crystal  space group  system  theory  remark  substitutional energy [eV]
CGe<sub>4</sub>Si  P3m1  Al<sub>Ge</sub> center (site 4 of 4), 1-in-16 replacement  PBE  -  0.4
Sb2STe2  P3m1  Se substituting for S (site 2 of 3), 1 in 9  PBEsol+D3  doubtful: it includes the strain energy of another functional's geometry  0.1
Cr<sub>2</sub>CuSe<sub>4</sub>  I4<sub>1</sub>/amd  Zn<sub>Cu</sub> center, 1-in-4 replacement  PBEsol  -  -0.6
WSSe  P3m1  Cl substituting for Se (site 1 of 4), 1 in 12  r2SCAN+rVV10+SOC  doubtful: it includes the strain energy of another functional's geometry  1.1